DFT results

Q: What does r²SCAN+SOC give for the (110) surface of HgF2 (Fm-3m) (9.8 Å film)?
A: The calculated E_g (direct) is 1.425 eV.

Q: What does HISS+SOC give for TaN(110) surface (I41md, No. 109) (5.1 Å slab)?
A: The calculated E_g (direct) is 1.000 eV.

Q: What does mBEEF give for Cd4HgSe5(100) surface (I-4m2, No. 119) (8.6 Å slab)?
A: The calculated E_g (direct) is 1.493 eV.

Q: What does r2SCAN give for Ba2CaSeO6(110) surface (Fm-3m, No. 225) (8.7 Å slab)?
A: The calculated E_g (direct) is 2.272 eV.

Task: estimate the HISS+SOC result for SrLaAgSe3(100) surface (P21/m, No. 11) (15.3 Å slab).
Answer: calculated E_g (direct) 2.398 eV

Task: estimate the HISS+SOC result for MgCdSe2(010) surface (Cm, No. 8) (6.4 Å slab).
Answer: calculated E_g (direct) 3.270 eV

Q: What does LDA (VWN) give for a free-standing 2D crystal of Tl2O (R-3m, No. 166) (thickness of 4 layers)?
A: The calculated E_g (direct) is 0.781 eV.

Experiment gives bulk LiYF4 (scheelite, I41/a) a band gap of 10.0 eV.
Q: What does HSE06 give for LiYF4(001) surface (I41/a, No. 88) (8.0 Å slab)?
A: The calculated E_g (direct) is 9.024 eV.